Computed values

CsRbCd2P2 (P4mm), +1.6% biaxial strain in the (001) plane
functional: LDA
mean atomic volume: 27.0 Å^3/atom

Ba3Ca2SnS6 (C2)
functional: PBEsol
bulk modulus B0: 48 GPa